Calculated properties

- KIrF6 (space group R-3m), (11-20) surface, 15.2 Å film: DFT (PBEsol) work function 6.96 eV
- tetragonal Zn₃CrZr₄ (1 1 0) surface (space group P4/mmm), 11.6 Å thick film: DFT (PBEsol) work function 4.12 eV
- W4Mo2C3 (space group Cm), (010) surface, 9.0 Å film: hybrid DFT (HSE06) work function 4.68 eV
- tetragonal Ni₂Zr₂Sb (1 0 1) surface (space group P4/mbm), 9.6 Å thick film: hybrid DFT (HSE06) work function 3.42 eV
- monoclinic Cu₇Ni₃ (1 1 0) surface (space group C2/m), 10.2 Å thick film: DFT-LDA work function 4.87 eV
- orthorhombic AlY₃Se₂ (0 0 1) surface (space group Immm), 19.0 Å thick film: HSE12s (remark: doubtful) work function 2.69 eV
- rhombohedral Ga₄Ag₂PdBa (101̄0) surface (space group R3̄m), 5.1 Å thick film: DFT (r2SCAN) work function 3.66 eV
- rhombohedral CaSr₈Ba₆ (101̄1) surface (space group R3̄), 8.6 Å thick film: DFT (PBEsol) work function 2.39 eV
- CaCuAl, (100) film, about 14 Å thick (on the ordered crystal's own axes), with Zn for the outermost Cu: DFT (PBEsol) work function 4.00 eV
- tetragonal In₅YLa₄ (1 1 0) surface (space group P4/mmm), 10.8 Å thick film: r2SCAN+D3(BJ)+SOC work function 2.97 eV
- tetragonal Ir₂MnHf₃ (1 1 0) surface (space group P4/mmm), 9.2 Å thick film: DFT (r2SCAN) work function 4.07 eV
- tetragonal AuPdLaGe₂ (1 0 0) surface (space group P4/nmm), 8.8 Å thick film: hybrid DFT (HSE06) work function 4.09 eV
- HfZrCTe (space group P-3m1), (11-20) surface, 5.2 Å film: DFT (PBEsol) work function 3.94 eV
- rhombohedral TcAg₂I₆ (space group R3̄), 2D sheet, 1 ML: rev-vdW-DF2 work function 5.43 eV
- ErIr2Si2 (space group I4/mmm), (100) surface, 4.0 Å film: hybrid DFT (HSE06) (remark: doubtful) work function 4.51 eV
- orthorhombic IrZrAs (1 0 0) surface (space group Imm2), 4.1 Å thick film: DFT (PBEsol) work function 4.38 eV